Calculations on 3C-SiC(110) surface (F-43m, #216) (film thickness: 6.2 Å, termination: H) with DFT-PBEsol yield a calculated smallest valence-to-conduction band gap at the same k-point of 2.333 eV. Experiment gives bulk SiC (3C, F-43m) a smallest direct gap of 6.0 eV (298 K).
Calculations on a 2D slab of monoclinic FeNb4Se8 (C2/m, #12) (1L) with PBE+D3(BJ) yield an average nearest-neighbor distance ⟨d_NN⟩ of 2.500 angstrom, a thickness excluding van der Waals radii of 9.393 angstrom, a cell length a of 3.430 angstrom and a unit cell dimension b of 5.911 angstrom.
With HSE06@PBE, we obtain for monoclinic Al2GeSiO7 (Cm, #8) a calculated smallest valence-to-conduction band gap at the same k-point of 5.590 eV.
Calculations on Se substituting for N (next to 4 Hf and 2 Nb) in Hf3NbN4 (Pm-3m) (25% Se) with DFT (LDA) yield an electronic density of states near the Fermi level (within about 0.4 eV) of 0.461 states/eV per atom.